DFT results

formula & symmetry & case & method & density of states within about 0.2 eV of the Fermi energy [states/eV per atom] \\
\hline
CrIr5 & Cmmm & on the lattice of CrCu5 & SOGGA & 0.732 \\